Simulation summary

Q: What does PBE0 give for SrGe2O5 (space group P-1)?
A: The calculated band gap is 5.08 eV.